NiPtCoFe3 (P3m1, #156), -1.5% biaxial strain in the (0001) plane / LDA / atomic volume 11.0 Å³/atom